DFT results

Ag2AuSn2 in P3m1 was studied in r2SCAN, where its formation energy equals 0.06 eV/atom.
CaFe3ZnAl in P2/m was studied in PET-OMat-S (machine-learned potential), where its formation energy equals -0.06 eV/atom.